Calculated properties

At the DFT-r2SCAN level, the (010) surface of BaSr7Ta16O48 (Cm) (remark: may be polar) shows a surface formation energy of 1.7 J m⁻². At the DFT-r2SCAN level, a (210) slab of double perovskite Ba₂CaMoO₆ shows a surface formation energy of 1.0 J m⁻².